{"formula": "ZrHf6N7", "sg": "C2/m, no. 12", "case": "O substitutional on N (O_N) (site 3 of 4), 1-in-21 replacement", "xc": "SevenNet-0 (machine-learned potential)", "ΔE_sub [eV]": -0.83}
{"formula": "ordered ZnS0.2Te0.8", "sg": "Cm, no. 8", "case": "Ga substitutional on Zn (Ga_Zn) (next to 4 Te), 1-in-25 replacement", "xc": "r2SCAN+D3(BJ)", "remark": "doubtful: it includes the strain energy of another functional's geometry", "ΔE_sub [eV]": 1.44}